DFT results

With PBEsol, we obtain for a (111)-oriented slab of Au<sub>3</sub>Cu (~9 Å thick, outermost Au replaced by Hg) (remark: doubtful) a N(E) within ~0.2 eV of E<sub>F</sub> of 0.250 states/eV per atom.
With LDA, we obtain for the (100) surface of IrSbS in Pmn21 (7.7 Å film) an average distance from each atom to its closest neighbor of 2.351 angstrom, a distance between the top and bottom atomic planes of the slab of 5.941 angstrom and a shortest interatomic distance of 2.208 angstrom.
With r2SCAN, we obtain for Al10 As12 Ga1 In1 in No. 38 a D<sub>calc</sub> of 4.022 g cm⁻³, an average distance from each atom to its closest neighbor of 2.460 angstrom, an a-axis length of 12.12 angstrom, a lattice parameter b of 8.084 angstrom, a c lattice constant of 11.40 angstrom and an average bond length from Ga to its 4 closest atoms of 2.463 angstrom.
Calculations on the (11-20) surface of LiGaS2 in P3m1 (15.2 Å film) with r2SCAN yield an ionization potential (IP) of 6.07 eV.
With BLYP, we obtain for ordered Sr<sub>0.25</sub>Ca<sub>0.75</sub> in #221 (remark: doubtful: it includes the strain energy of another functional's geometry) a ΔH<sub>mix</sub> from the Fm-3m end members Sr and Ca of 12.55 meV atom⁻¹.
With r²SCAN+D3(BJ), we obtain for a nanosheet of ordered BiSbSe<sub>1.5</sub>Te<sub>1.5</sub> in #6 (layer count 1) (remark: doubtful: it includes the strain energy of another functional's geometry) a formation energy of -0.20 eV/atom.
With PBE, we obtain for ordered GeS<sub>0.25</sub>Te<sub>0.75</sub> in #8 a modulus of rigidity (Hill average) of 20.96 GPa, a Hill Young's modulus E<sub>H</sub> of 51.39 GPa and a Voigt-Reuss-Hill Poisson ratio ν<sub>VRH</sub> of 0.226.
With revPBE, we obtain for the LaIrGe<sub>3</sub> (100) surface in #107 (thickness t = 6.7 Å) (remark: doubtful: it includes the strain energy of another functional's geometry) a surface energy per unit area of 0.89 J/m^2.
Calculations on the PtCoO<sub>2</sub> delafossite (11-20) surface (thickness t = 4.2 Å) with PET-OMat-S (machine-learned potential) yield a surface energy per unit area of 1.40 J/m^2.
Calculations on the LiAg<sub>2</sub>Ga (110) surface in #225 (thickness t = 6.6 Å) with PBE yield a calculated electronic band gap of 0.00 eV.
With PBEsol, we obtain for a (11-20)-oriented slab of cadmium silicon phosphide (film thickness ~8 Å, plane indexed on the ordered lattice, Sb replacing the outermost P atoms) an average distance from each atom to its closest neighbor of 2.325 angstrom, a geometric thickness (center to center of the outermost atoms) of 7.943 angstrom and a minimum distance d<sub>min</sub> from a substitution site to any atom in the rest of the slab of 2.479 angstrom.
Calculations on the (110) surface of Si2N2O in Cmc21 (14.2 Å film) with RPBE (remark: doubtful: it includes the strain energy of another functional's geometry) yield a surface energy per unit area of 1.77 J/m^2.
With PBEsol, we obtain for the K<sub>4</sub>PtNi (11-20) surface in #166 (thickness t = 10.7 Å) (remark: doubtful: the smearing may have much effect on the result) a net magnetization of 0.01 μB per atom.
Calculations on the epsilon-bismuth(III) oxide (001) surface in #56 (thickness t = 5.6 Å) with PBE yield an electron affinity (EA) of 4.89 eV.
With LDA, we obtain for neutral v<sub>Sn</sub> in ordered Sn<sub>0.125</sub>Ge<sub>0.875</sub> in #25 (32-atom supercell, Sn-rich conditions) (remark: doubtful: it includes the strain energy of another functional's geometry) a formation enthalpy of 2.83 eV.
Calculations on the ordered Hf<sub>0.5</sub>Ti<sub>0.5</sub>N (010) surface in #59 (thickness t = 4.4 Å) with r²SCAN+rVV10 yield a N(E) within ~0.2 eV of E<sub>F</sub> of 0.431 states/eV per atom.
With PBEsol, we obtain for In<sub>7</sub>Bi in #187 a N(E) within ~0.4 eV of E<sub>F</sub> of 0.524 states/eV per atom.
Calculations on a neutral Al-on-Ga antisite in InGaAlSb3 in P3m1 (24-atom cell, from the pure elements) with r2SCAN yield a formation enthalpy of -0.08 eV.
Calculations on a (110)-oriented slab of MgTiAgTl (~10 Å thick, outermost Tl replaced by Ga) with PBE yield a calculated electronic band gap of 0.00 eV.
In the lab, undoped ZrO2 (phase not stated) shows a band gap of 5.8 eV (indirect). With PBE, we obtain for Pd substituting for Zr in ZrO2 in Pnma (1 in 8) a calculated maximum gap around the Fermi energy of 1.721 eV and a calculated energy of the lowest unoccupied state relative to the highest occupied state of 0.717 eV.
With PBEsol, we obtain for neutral v<sub>Si</sub> (site 1 of 3) in ordered Ge<sub>1.5</sub>Si<sub>1.5</sub>N<sub>4</sub> in #6 (28-atom supercell, elemental reference states) (remark: doubtful: it includes the strain energy of another functional's geometry) a formation enthalpy of 11.68 eV.
Calculations on CsRbPtCl<sub>6</sub> in #216 with PBE yield an average electron effective mass of 0.94 m_0.
Calculations on the hcp scandium (0001) surface in #194 (thickness t = 10.2 Å) with PBE (remark: doubtful: it includes the strain energy of another functional's geometry) yield a surface energy per unit area of 1.28 J/m^2.
Calculations on the (111) surface of NaTl-type LiZn in Fd-3m (7.1 Å film) with revPBE (remark: doubtful: the k-mesh, or the interpolation on it, may be too coarse) yield a N(E) within ~0.2 eV of E<sub>F</sub> of 0.310 states/eV per atom.
Calculations on the iridium dioxide (001) surface in #136 (thickness t = 4.8 Å) with LDA yield an electron work function of 4.61 eV.
Calculations on Pb<sub>Al</sub> (12-fold site) in Pt<sub>3</sub>Zn<sub>3</sub>Al<sub>2</sub> in #6 (1 out of 8) with PET-OMAD-S (machine-learned potential) yield an energy of substitution of 2.94 eV.
Calculations on fcc palladium with PBE yield a N(E) within ~0.2 eV of E<sub>F</sub> of 2.243 states/eV per atom and a mean carrier speed at the Fermi energy of 2.767 10⁵ m/s.
Calculations on In3GaAlP2As3 in Cm with r2SCAN yield a directionally averaged hole effective mass (harmonic mean) of 0.365 m_0 and an excess enthalpy over a mechanical mixture of Cm In<sub>4</sub>AlP<sub>2</sub>As<sub>3</sub> and Cm Ga<sub>4</sub>AlP<sub>2</sub>As<sub>3</sub> of 8.765 meV atom⁻¹.
Calculations on Pb<sub>6</sub>S<sub>5</sub>Se in #164 with PBE yield a calculated electronic band gap of 0.47 eV.
Calculations on the PdAg<sub>2</sub> (100) surface in #12 (thickness t = 4.6 Å) with PBEsol yield an electron work function of 4.90 eV.
With PBEsol, we obtain for the ordered Sc<sub>0.5</sub>In<sub>0.5</sub>N (001) surface in #141 (thickness t = 9.1 Å) a surface energy per unit area of 1.11 J/m^2.
With r2SCAN, we obtain for CaHgGeSe<sub>3</sub> in #174 an a-axis length of 7.088 angstrom and a c lattice constant of 4.345 angstrom.